Computed values

gas-phase dissociation Mo(CO)3(PMe3) → Mo(CO)3 + PMe3 | PBE0-D3(BJ)//ωB97X-D3(BJ) (remark: not checked against measurements) | dissociation energy at 0 K: 1.86 eV
gas-phase dissociation EtPO3H2 → CH3CHP(O)(OH)2 + H, parent molecule: ethylphosphonic acid | ωB97M-V//ωB97X-D3(BJ) (remark: not checked against measurements) | dissociation energy at 0 K: 4.20 eV
the gas-phase dissociation HfH(vinyl)3 → HfH(vinyl)2 + C2H3 | r2SCAN-D4//ωB97X-D3(BJ) (remark: not checked against measurements) | dissociation energy at 0 K: 3.55 eV
splitting of a free SiH3(OAc) molecule into neutral SiH2(OAc) and H fragments | PBE0-D3(BJ)//ωB97X-D3(BJ) (remark: not checked against measurements) | dissociation energy at 0 K: 3.76 eV
splitting of a free TiF2Cl2 molecule into neutral TiFCl2 and F fragments | r2SCAN-D4//ωB97X-D3(BJ) (remark: not checked against measurements) | dissociation energy at 0 K: 5.83 eV
the gas-phase dissociation InFCl2 → InCl2 + F | CCSD(T)//ωB97X-D3(BJ) (remark: not checked against measurements) | dissociation energy at 0 K: 4.54 eV
gas-phase dissociation CuCp(N2) → Cu(N2) + Cp | B2GP-PLYP-D3(BJ)//ωB97X-D3(BJ) (remark: not checked against measurements; a ligand is only loosely held, with no true bond) | dissociation energy at 0 K: 3.57 eV
cleavage of the AsH2–NH2 bond in gas-phase AsH2(NH2) | r2SCAN-D4//ωB97X-D3(BJ) (remark: not checked against measurements) | dissociation energy at 0 K: 2.50 eV
gas-phase dissociation TaCl4(NMe2) → TaCl4 + NMe2 | ωB97M-V//ωB97X-D3(BJ) (remark: not checked against measurements) | dissociation energy at 0 K: 3.14 eV
gas-phase dissociation RuMeF2 → RuMeF + F | r2SCAN-D4//ωB97X-D3(BJ) (remark: not checked against measurements) | dissociation energy at 0 K: 4.95 eV
gas-phase dissociation GeH3(OiPr) → GeH3 + OiPr | B2GP-PLYP-D3(BJ)//ωB97X-D3(BJ) (remark: not checked against measurements) | dissociation energy at 0 K: 3.83 eV
cleavage of the GeCl2–C2H4 bond in gas-phase GeCl2(C2H4) | r2SCAN-D4//ωB97X-D3(BJ) (remark: not checked against measurements) | dissociation energy at 0 K: 0.29 eV
gas-phase dissociation V(OMe)3 → V(OMe)2 + OCH3 | PBE0-D3(BJ)//ωB97X-D3(BJ) (remark: not checked against measurements) | dissociation energy at 0 K: 3.23 eV
gas-phase dissociation dmbd → CH3C(CH2)C(CH2)2 + H, parent molecule: 2,3-dimethyl-1,3-butadiene | PBE0-D3(BJ)//ωB97X-D3(BJ) (remark: not checked against measurements) | dissociation energy at 0 K: 3.68 eV
gas-phase dissociation GaMe2(AsH3) → GaMe2 + AsH3 | CCSD(T)//ωB97X-D3(BJ) (remark: not checked against measurements) | dissociation energy at 0 K: 0.20 eV
gas-phase dissociation SnH2(NCMe) → SnH2 + MeCN, NCMe: acetonitrile | PBE0-D3(BJ)//ωB97X-D3(BJ) (remark: not checked against measurements) | dissociation energy at 0 K: 0.63 eV
gas-phase dissociation NiCl2(OMe2) → NiCl(OMe2) + Cl | ωB97M-V//ωB97X-D3(BJ) (remark: not checked against measurements) | dissociation energy at 0 K: 3.36 eV
gas-phase dissociation TiCp(NMe2)3 → TiCp(NMe2)2 + NMe2 | r2SCAN-D4//ωB97X-D3(BJ) (remark: not checked against measurements) | dissociation energy at 0 K: 2.76 eV
the gas-phase dissociation InH2(tBu) → InH2 + tBu | PBE0-D3(BJ)//ωB97X-D3(BJ) (remark: not checked against measurements) | dissociation energy at 0 K: 2.03 eV
cleavage of the SnCl3–SiH3O bond in gas-phase SnCl3(OSiH3) | ωB97M-V//ωB97X-D3(BJ) (remark: not checked against measurements) | dissociation energy at 0 K: 3.77 eV
gas-phase dissociation Ta(NtBu)(OH) → Ta(OH) + NtBu | PBE0-D3(BJ)//ωB97X-D3(BJ) (remark: not checked against measurements) | dissociation energy at 0 K: 6.08 eV
gas-phase dissociation SnF4(thf) → SnF3(thf) + F, thf: tetrahydrofuran | B2GP-PLYP-D3(BJ)//ωB97X-D3(BJ) (remark: not checked against measurements) | dissociation energy at 0 K: 4.79 eV
splitting of a free CrOF molecule into neutral CrO and F fragments | CCSD(T)//ωB97X-D3(BJ) (remark: not checked against measurements; some of this molecule's thresholds have a large triples correction) | dissociation energy at 0 K: 5.83 eV
the gas-phase dissociation W(CO)5(NH3) → W(CO)5 + NH3 | ωB97M-V//ωB97X-D3(BJ) (remark: not checked against measurements) | dissociation energy at 0 K: 1.39 eV
the gas-phase dissociation ZnEt(NH2) → Zn(NH2) + C2H5 | r2SCAN-D4//ωB97X-D3(BJ) (remark: not checked against measurements) | dissociation energy at 0 K: 2.73 eV
gas-phase dissociation Ir(MeCp)(C2H4)2 → Ir(MeCp)(C2H4) + C2H4 | PBE0-D3(BJ)//ωB97X-D3(BJ) (remark: not checked against measurements) | dissociation energy at 0 K: 2.17 eV
gas-phase dissociation Fe(C4H6)(CO)2 → Fe(CO)2 + 1,3-C4H6, ligand: butadiene | ωB97M-V//ωB97X-D3(BJ) (remark: not checked against measurements; a ground state's spin is unsure) | dissociation energy at 0 K: 1.94 eV
splitting of a free SiH3(SH) molecule into neutral SiH2(SH) and H fragments | B2GP-PLYP-D3(BJ)//ωB97X-D3(BJ) (remark: not checked against measurements) | dissociation energy at 0 K: 3.73 eV
splitting of a free RuCl(CO)4 molecule into neutral Ru(CO)4 and Cl fragments | ωB97M-V//ωB97X-D3(BJ) (remark: not checked against measurements) | dissociation energy at 0 K: 2.94 eV
cleavage of the SnCl2–NH3 bond in gas-phase SnCl2(NH3) | PBE0-D3(BJ)//ωB97X-D3(BJ) (remark: not checked against measurements) | dissociation energy at 0 K: 0.92 eV
the gas-phase dissociation GeHMeCl → GeHMe + Cl | B2GP-PLYP-D3(BJ)//ωB97X-D3(BJ) (remark: not checked against measurements) | dissociation energy at 0 K: 3.11 eV
the gas-phase dissociation AlI → Al + I | r2SCAN-D4//ωB97X-D3(BJ) (remark: not checked against measurements) | dissociation energy at 0 K: 3.66 eV